Simulation summary

formula  space group  case  functional  remark  result
trigonal Ca2SrO3  P-3m1, trigonal  -  PET-OMat-S+D3(BJ) (machine-learned potential)  -  shear modulus (Hill average) 69.87 GPa; Young's modulus (Hill average) 170.5 GPa; elastic constant C11 189.4 GPa; elastic constant C12 56.21 GPa; elastic constant C13 57.07 GPa; elastic constant C33 194.2 GPa
monoclinic GaIn2NaI4  P2/m, monoclinic  -1.5% uniaxial strain along [001]  TM  doubtful: the differences between the cells may be largely numerical noise or rounding  volume 36.6 Å³ per atom